First-principles data

crystal  symmetry  case  theory  remark  effective mass of electrons [m₀]
C14H14N4O4  P-1  +4.5% biaxial strain in the (100) plane  r2SCAN+D3(BJ)  doubtful  6.00